Computed values

Q: What does r2SCAN give for lithium indium fluoride (Li4InF7) in F-43m, cubic?
A: The shortest Li–F bond length is 1.82 Å and the shortest In–F bond length is 2.09 Å.